| Compound | Space group | Method | Result |
|---|---|---|---|
| LiZr2NbIn2 | P4/mmm | PBEsol | volume 20.1 Å³/atom |
| potassium triselenide | Cmc2_1 | an optimally tuned hybrid with spin-orbit coupling | computed E_g 2.21 eV |
| BaSbO3 | R-3 | r²SCAN | computed Kane energy at the minimum direct band gap 3.34 eV |
| Hg3(SO4)S2 | Cm | rev-vdW-DF2 | formation enthalpy -0.72 eV atom⁻¹ |